Calculated properties

At the DFT (r2SCAN) level, YAu₈Al₄ (I4/mmm) shows a unscreened plasma energy of free electrons of 5.16 eV, a least unscreened plasma energy over polarisations of 4.73 eV, a lowest plasmon of 13.43 eV, a plasmonic quality −ε1/ε2 at 633 nm of 0.60, a sunlight absorbed by an opaque piece of 30 % and a daylight through a 10 nm film of 25 %.
At the DFT (r2SCAN) level, Y₄Ag₃Au₂ (P3̄m1) shows a unscreened plasma energy of free electrons of 3.44 eV, a least unscreened plasma energy over polarisations of 3.21 eV, a lowest plasmon of 11.80 eV, a plasmonic quality −ε1/ε2 at 633 nm of 0.61, a sunlight absorbed by an opaque piece of 38 % and a daylight through a 10 nm film of 42 %.